HSE06 hybrid DFT run on HfTi2ZrN4 (P3m1) (remark: doubtful: it includes the strain energy of another functional's geometry) finished: enthalpy of formation = -1.69 eV atom⁻¹